Simulation summary

Within r2SCAN on HSE06 geometries, a F atom occupying an O lattice site (F(O)) in baddeleyite (zirconium dioxide) (charge 0, spin 1/2, on the O site with 3 Zr at a mean 2.09 Å, about C1 symmetry, nucleus: Zr with 6 O at 2.09 to 2.29 Å and 1 F at 2.22 Å, with the most spin) (remark: hardly checked against measurements for such a metal; much of the isotropic part may be the PAW potential's error; the isotropic part is numerically unsure by about 3 MHz; the orbital term is left out, and may be large; the isotropic part lacks core polarization; in a test radical the isotropic part was over 25% off the all-electron value) is found to have a ⁹¹Zr Fermi contact term A_iso of 45.9 MHz.